Simulation summary

## Ag3TiF7 (R3m), neutral F interstitial, 33-atom cell, from the pure elements
DFT (r2SCAN) results
defect formation energy: -1.04 eV

## AgZn2Zr3 (#123), neutral antisite Ag on the Zr sublattice (AgZr) (13-fold site), 24-atom cell, from the pure elements
BEEF-vdW results
remark: doubtful: it includes the strain energy of another functional's geometry
defect formation energy: 0.48 eV

## Mg2TiIr5B2 (P4/mbm), Nb substituting for Ti, 1 in 4
BEEF-vdW results
remark: doubtful: it includes the strain energy of another functional's geometry
substitution energy: 1.02 eV

## CuAlSTe (Cc)
SevenNet-l3i5 (machine-learned potential) results
volume: 23.0 Å³/atom

## Ba4SbTe2Br (I4/mmm), (100) surface, 3.4 Å film
HISS results
theoretical smallest direct gap: 1.461 eV

## I4MgV, 2D slab
DFT (r2SCAN) results
ionization energy: 5.38 eV

## Sn2Si6C5Ge3 (Pm), neutral Ge-on-Sn antisite (next to 2 C), 32-atom cell, from the pure elements
hybrid DFT (HSE06) results
remark: doubtful: it includes the strain energy of another functional's geometry
defect formation energy: -1.22 eV

## AgFeO8S2 (#12), Mn dopant on a Fe site (MnFe), 1 in 4
r2SCAN+rVV10 results
remark: not the ground state
net spin moment of the cell: 19 μB
largest spin moment on one atom: 4.076 μB

## Ba3CaCd8Sr4 (#160)
DFT-PBEsol results
transverse speed of sound in a polycrystal: 1.435 km/s
elastic Debye temperature: 140.9 K

## Y2Pd5Si2 (P4/mmm), neutral Ar interstitial, 36-atom cell, from the pure elements
DFT-PBEsol results
defect formation energy: 7.70 eV

## (001)-oriented NbO4V surface (#88), 7.6 Å film
DFT (r2SCAN) results
net moment: 0.33 μB/atom

## (0001)-oriented Mo2Ti2V surface (#166), 4.5 Å film
r2SCAN+SOC results
density of states within about 0.2 eV of the Fermi level: 1.008 states/eV per atom

## TlAlMo2O8 (P-3m1), neutral Mo vacancy, 36-atom cell
WC results
net spin moment of the cell: 6 μB
largest spin moment on one atom: 1.177 μB

## TiAlO3 (Pnma)
SCAN+rVV10 results
remark: doubtful: it includes the strain energy of another functional's geometry
energy of mixing from Al2O3 and Ti2O3 in the Pbcn structure: 18.93 meV/atom

## As2Cu2K3Na (#6), neutral missing As atom (VAs) (9-fold site), 32-atom cell
SOGGA11 results
remark: doubtful
net spin moment of the cell: 0.233 μB
largest spin moment on one atom: 0.007 μB

## Sn2GeSi3N8 (Cm)
DFT (r2SCAN) results
lattice constant a: 10.09 Å
lattice constant b: 5.824 Å
lattice constant c: 5.910 Å

## ordered Hf0.5Zr0.5O2 (#109), neutral antisite Zr on the Hf sublattice (ZrHf), 24-atom cell
r2SCAN+D3(BJ) results
theoretical widest gap near the Fermi level: 4.782 eV
theoretical gap between filled and empty levels: 4.782 eV

## Au2GaSrZn (#119), neutral antisite Ga on the Au sublattice (GaAu), 25-atom cell, from the pure elements
vdW-DF-C09 results
remark: doubtful: it includes the strain energy of another functional's geometry
defect formation energy: -0.03 eV

## Al3N4Ti (#139), Pb dopant on a Ti site (PbTi), 12.5% Pb
PBEsol+DMFT results
largest lasting moment of a d shell in the paramagnet: 0.737 μB
largest instantaneous moment of a d shell: 1.558 μB

## stannite Cu2CdSiTe4 (I-42m), Se substituting for Cu, 1 in 8
r2SCAN+D4 results
net spin moment of the cell: 1 μB
largest spin moment on one atom: 0.270 μB

## AgHfPt6 (#123)
r2SCAN+SOC results
density of states within about 0.4 eV of the Fermi level: 0.764 states/eV per atom

## BiTe2 (#12), neutral missing Te atom (VTe) (site 1 of 4), 36-atom cell, Te-rich
r2SCAN+D4+SOC results
remark: doubtful: it includes the strain energy of another functional's geometry
defect formation energy: 1.00 eV

## CuInY (#189)
DFT (r2SCAN) results
lattice constant a: 7.431 Å
lattice constant c: 3.946 Å
density: 7.055 g/cm³
mean distance to the nearest neighbour: 2.836 Å
mean distance from In to its 12 nearest neighbours: 3.104 Å

## GaTi3Zn2 (#123)
r2SCAN+SOC results
density of states within about 0.2 eV of the Fermi level: 0.910 states/eV per atom